Computed values

PBE+D3(BJ) run on ordered HfS0.5Se1.5 [P-3m1], +2% biaxial strain in the (0001) plane, other dimensions held finished: mean nearest-neighbour distance = 2.639 angstrom, minimum first-shell distance around Hf = 2.557 angstrom, longest Hf–neighbour distance in the first coordination sphere = 2.692 angstrom